Q: What does r2SCAN+rVV10 give for C₆H₁₆Br₄Cu₂N₂ (P2₁/c)?
A: The density of states effective mass of holes is 13 m_0, the effective valence band density of states (300 K) is 1.1e+21 cm^-3 and the energy spacing of the two uppermost valence bands is 0.00 eV.

Task: estimate the r2SCAN+rVV10 result for Te₂SO₇ (Pmn2₁).
Answer: density of states effective mass of holes 2.9 m_0, effective valence band density of states (300 K) 1.2e+20 cm^-3 and energy spacing of the two uppermost valence bands 0.36 eV